First-principles data

SrAl₂PbO₆ in P4/mmm, at 1.5 GPa
functional: PBE
density of states within about 0.2 eV of the Fermi level: 0.505 states/eV per atom

RuCo₅ in P2/m, +0.5% uniaxial strain along [010]
functional: revPBE
density of states within about 0.2 eV of the Fermi level: 1.349 states/eV per atom
spin polarisation near the Fermi level: -46.64 %
largest spin moment on one atom: 1.830 μB

AgCuAl₂ in P3m1
functional: r²SCAN
density of states within about 0.2 eV of the Fermi level: 0.250 states/eV per atom
mean Fermi velocity: 8.853 10⁵ m/s

BaN₂ in C2/c, -3.6% uniaxial strain along [100], other dimensions held
functional: r²SCAN
density of states within about 0.2 eV of the Fermi level: 0.471 states/eV per atom
energy relative to the unstrained cell: 7.101 meV/atom
uniaxial stress, positive in tension: -3.583 GPa

TaSnS4 in P2/m, on the lattice of TaPtS4
functional: rev-vdW-DF2
density of states within about 0.2 eV of the Fermi level: 0.392 states/eV per atom

Fe₃Pt₂Ni₅ in C2/m, +3% biaxial strain in the (001) plane
functional: PBE
remark: doubtful
density of states within about 0.2 eV of the Fermi level: 1.196 states/eV per atom
spin polarisation near the Fermi level: -68.61 %
energy relative to the unstrained cell: 13.88 meV/atom

Fe₃CoB₄ in Pm, -1% uniaxial strain along [001]
functional: LDA
density of states within about 0.2 eV of the Fermi level: 0.700 states/eV per atom
spin polarisation near the Fermi level: -65.29 %
largest spin moment on one atom: 1.489 μB

PbSiGe2 in P-4m2
functional: PW91
remark: doubtful
density of states within about 0.2 eV of the Fermi level: 0.081 states/eV per atom

TaWCo₃Cu in R3m
functional: PBE
density of states within about 0.2 eV of the Fermi level: 1.295 states/eV per atom

B1 LaP
functional: LDA
remark: doubtful
density of states within about 0.2 eV of the Fermi level: 0.133 states/eV per atom

NbPI in P-6m2
functional: LDA
density of states within about 0.2 eV of the Fermi level: 0.629 states/eV per atom

WVO₄ in Cmmm
functional: LDA+U
density of states within about 0.2 eV of the Fermi level: 0.230 states/eV per atom
spin polarisation near the Fermi level: 47.28 %
largest spin moment on one atom: 1.831 μB

ordered Nb₀.₅Ta₀.₅N in P6̄m2
functional: PBEsol
density of states within about 0.2 eV of the Fermi level: 0.186 states/eV per atom
mean Fermi velocity: 4.727 10⁵ m/s

HfTa4C5 in R-3m, -1% biaxial strain in the (0001) plane
functional: r²SCAN
density of states within about 0.2 eV of the Fermi level: 0.261 states/eV per atom

ordered Zr₀.₅Ti₀.₅Si in Pmn2₁, -3% uniaxial strain along [001], other dimensions held
functional: PBEsol
density of states within about 0.2 eV of the Fermi level: 0.271 states/eV per atom
energy relative to the unstrained cell: 15.91 meV/atom
uniaxial stress, positive in tension: -10.37 GPa

TiN, -0.5% uniaxial strain along [001]
functional: r²SCAN
density of states within about 0.2 eV of the Fermi level: 0.409 states/eV per atom
mean Fermi velocity: 7.274 10⁵ m/s
energy relative to the unstrained cell: 0.422 meV/atom
uniaxial stress, positive in tension: -2.709 GPa